Simulation summary

crystal  space group  case  method  remark  ionization potential (IP) [eV]
LaSbO4(001) slab  #15  4.1-Å-thick slab  HSE06 hybrid DFT  -  6.38
PbSnS2  P21/c  sheet, 2 layers  r2SCAN meta-GGA  -  4.51
SrPO3F  P21/c  (001) surface, 3.4 Å film  r²SCAN+D3(BJ)-ATM  -  6.90
Cd3ZnS2Te2(11-20) slab  #156  10.7-Å-thick slab  HSE06 hybrid DFT  -  5.92
Sn3GeS4Se4  -  sheet  DFT (PBEsol)  -  5.90
InGaTe2  -  sheet  DFT (PBEsol)  doubtful  5.37
TlHClBr  Cm  (010) surface, 10.0 Å film  DFT (PBEsol)  -  6.13
AgGaP2Se6  #163  isolated sheet, N = 2 layers  r²SCAN+D3(BJ)  -  5.60
Cd2HgO3(11-20) slab  #166  6.8-Å-thick slab  HISS+SOC  -  6.27
AgCd2GaSe4(100) slab  #121  15.0-Å-thick slab  r²SCAN+rVV10  -  6.15
zinc-blende ZnPo(110) slab  -  15.5-Å-thick slab  optB86b-vdW  -  4.81
RaO  Fm-3m  (110) surface, 16.0 Å film  HSE06 hybrid DFT  -  3.10
CsHgBrI2(001) slab  #11  8.2-Å-thick slab  DFT-LDA  -  6.04
Ga4NP2As(010) slab  #8  3.7-Å-thick slab  r2SCAN meta-GGA  -  5.89
CuBiSeTe  -  neutral Se-on-Te antisite (Se_Te) in a sheet, cell size N_atoms = 32  vdW-DF3-opt2  -  5.13
InGaS2  #8  isolated sheet, N = 2 layers  mBEEF  doubtful  5.89